Compound & Symmetry & Case & Functional & Remark & Work function Φ [eV] \\
\hline
Mg4In4Sn(001) surface & I4/mmm & film thickness 4.4 Å & r2SCAN & doubtful & 3.76 \\